Calculated properties

When rhombohedral Pd1 Pt1 Te2 (#160) is calculated with PET-MAD-S 1.6 (machine-learned potential), the lowest zone-center optical phonon frequency (negative if imaginary) is 79.09 1/cm.
When rhombohedral As1 Bi1 Ga1 In1 (#160) is calculated with PBEsol, the lowest zone-center optical phonon frequency (negative if imaginary) is 32.85 1/cm.
When monoclinic Bi2 In1 Sb3 Te9 (#8) is calculated with PET-OMAD-S+D3(BJ) (machine-learned potential), the lowest zone-center optical phonon frequency (negative if imaginary) is 39.46 1/cm.
When Ga4AlP5 (I-4m2) is calculated with PET-MAD-S 1.6 (machine-learned potential), the lowest zone-center optical phonon frequency (negative if imaginary) is 77.42 1/cm.
When trigonal As1 Ga1 In1 N1 (#156) is calculated with PET-OMAD-S (machine-learned potential), the lowest zone-center optical phonon frequency (negative if imaginary) is 65.16 1/cm.
When NaSc2AgO4 (C2/m) is calculated with MACE-MPA-0+D3(BJ) (machine-learned potential), the lowest zone-center optical phonon frequency (negative if imaginary) is 20.54 1/cm.
We ran MACE-MPA-0 (machine-learned potential) on orthorhombic N2 O1 Ti2 (#36) and found that its lowest zone-center optical phonon frequency (negative if imaginary) is 79.79 1/cm.
We ran EAM (force field) on monoclinic Ag1 Al5 (#10) and found that its lowest zone-center optical phonon frequency (negative if imaginary) is 79.95 1/cm.
We ran PBEsol on orthorhombic titanium orthosilicate (#65) (remark: doubtful) and found that its lowest zone-center optical phonon frequency (negative if imaginary) is 91.66 1/cm, its mean high-frequency relative permittivity is 5.740 and its polarization-averaged long-wavelength refractive index is 2.396.
When Y2Pt2BiSb (R3m) is calculated with PET-OMat-S (machine-learned potential), the lowest zone-center optical phonon frequency (negative if imaginary) is 61.43 1/cm.
We ran MACE-MPA-0+D3(BJ) (machine-learned potential) on trigonal Hf3 S1 Se5 (#157) and found that its lowest zone-center optical phonon frequency (negative if imaginary) is 53.86 1/cm.
We ran LDA on CoNiAlAs (Pmc21) and found that its lowest zone-center optical phonon frequency (negative if imaginary) is 121.8 1/cm.
When monoclinic Au1 In4 (#12) is calculated with PET-OMat-S (machine-learned potential), the lowest zone-center optical phonon frequency (negative if imaginary) is 27.83 1/cm.
When HfZr2N3 (Immm) is calculated with PBE, the lowest zone-center optical phonon frequency (negative if imaginary) is 133.1 1/cm.
When rhombohedral Ba1 Hf1 O2 (#160) is calculated with MACE-MPA-0 (machine-learned potential), the lowest zone-center optical phonon frequency (negative if imaginary) is -27.87 1/cm.
We ran PET-OMAD-S (machine-learned potential) on rhombohedral Al3 As5 In2 (#160) and found that its lowest zone-center optical phonon frequency (negative if imaginary) is 32.52 1/cm.
When Bi2Sb2Se3Te3 (Pm) is calculated with MACE-MPA-0+D3(BJ) (machine-learned potential), the lowest zone-center optical phonon frequency (negative if imaginary) is 45.07 1/cm.
When RhCo (C2/m) is calculated with PBEsol, the lowest zone-center optical phonon frequency (negative if imaginary) is 125.0 1/cm.
We ran MACE-MPA-0 (machine-learned potential) on Ga3Al2P4As (Cm) and found that its lowest zone-center optical phonon frequency (negative if imaginary) is 80.45 1/cm.
We ran MACE-MPA-0 (machine-learned potential) on orthorhombic Al1 Ga3 La2 Ni2 (#65) and found that its lowest zone-center optical phonon frequency (negative if imaginary) is 64.33 1/cm.
When trigonal Cd1 Sb2 Sn1 (#156) is calculated with optB88-vdW, the lowest zone-center optical phonon frequency (negative if imaginary) is 29.10 1/cm.
When trigonal Co1 Ni2 (#164) is calculated with PET-OMat-S (machine-learned potential), the lowest zone-center optical phonon frequency (negative if imaginary) is 120.8 1/cm.
We ran MACE-MPA-0 (machine-learned potential) on trigonal Mo1 Nb3 W2 (#156) and found that its lowest zone-center optical phonon frequency (negative if imaginary) is 136.0 1/cm.
We ran PET-OMAD-S+D3(BJ) (machine-learned potential) on Bi3SbSe2Te4 (Cm) and found that its lowest zone-center optical phonon frequency (negative if imaginary) is 36.58 1/cm.
We ran PBE on rhombohedral Cd1 Pb1 Te2 (#166) and found that its lowest zone-center optical phonon frequency (negative if imaginary) is 34.48 1/cm.
When rhombohedral Al1 Cu2 Ni1 (#166) is calculated with EAM (force field), the lowest zone-center optical phonon frequency (negative if imaginary) is 67.76 1/cm.
We ran PET-MAD-S 1.6+D3(BJ) (machine-learned potential) on trigonal Bi1 I6 Sb1 (#149) and found that its lowest zone-center optical phonon frequency (negative if imaginary) is 31.38 1/cm.
When Cs2Au2Br3Cl3 (Fmm2) is calculated with PBE, the lowest zone-center optical phonon frequency (negative if imaginary) is 12.92 1/cm.
We ran PET-OMAD-S (machine-learned potential) on trigonal Au1 Cu1 Sb2 (#164) and found that its lowest zone-center optical phonon frequency (negative if imaginary) is 73.66 1/cm.
We ran LDA on monoclinic Cl4 Mg1 Zn1 (#12) and found that its lowest zone-center optical phonon frequency (negative if imaginary) is 96.42 1/cm.
When hexagonal Hf1 N2 Zr1 (#187) is calculated with PBEsol, the lowest zone-center optical phonon frequency (negative if imaginary) is 156.6 1/cm.
We ran MACE-MPA-0+D3(BJ) (machine-learned potential) on Sn2GeSe6 (C2/m) and found that its lowest zone-center optical phonon frequency (negative if imaginary) is 28.36 1/cm.